## AlB3C3 (C2/m)
DFT (r2SCAN) results
calculated band gap: 1.62 eV

## CuBi (R-3m)
optB86b-vdW results
calculated band gap: 0.00 eV
expt.: CuBi (NiAs type, P63/mmc): band gap 0 eV (a metal, no gap)

## Cu2PtRuO5 (P2/m)
DFT (r2SCAN) results
calculated band gap: 0.00 eV

## (NO2)2Zr4(NO3)(PO4)2(OH)F10 (P1)
HSEsol results
calculated band gap: 4.23 eV

## Ba2HfOS3 (Pnnm)
DFT (r2SCAN) results
calculated band gap: 2.04 eV

## RuTeS (Pmn21)
r2SCAN+rVV10 results
calculated band gap: 0.86 eV

## LaNiSb (F-43m)
hybrid DFT (HSE06) results
calculated band gap: 0.68 eV

## Ti5MoC6 (C2/m)
DFT (r2SCAN) results
calculated band gap: 0.00 eV

## YZr4O9 (P1)
hybrid DFT (HSE06) results
calculated band gap: 0.96 eV

## CuAl2Sn2P5 (C2)
r2SCAN+rVV10 results
calculated band gap: 1.00 eV

## Co2HfSnO6 (I4122)
r2SCAN+U+rVV10 results
calculated band gap: 2.05 eV

## SrCu6O8 (Fm-3m)
hybrid DFT (HSE06) results
calculated band gap: 0.00 eV